Within HSE06 on r2SCAN geometries, interstitial Ta at the 30° Shockley partial in Si in Fd-3m (Burgers vector 1/6⟨112⟩, line along ⟨110⟩, glide plane (111), core structure: glide set, with its core atoms paired along the line, one defect per 15.4 Å of line) (remark: the same calculation in r2SCAN missed its lab check) is found to have a segregation energy from the bulk (charge state 0) to the dislocation core (charge state +1), Fermi level at mid-gap, sign chosen so that positive means attraction of 0.32 eV, a dislocation binding energy of the defect with charge +1, positive if attractive of 0.34 eV, a dislocation binding energy of the defect with charge 0, positive if attractive of 0.26 eV and a dislocation binding energy of the defect with charge -1, positive if attractive of 0.19 eV.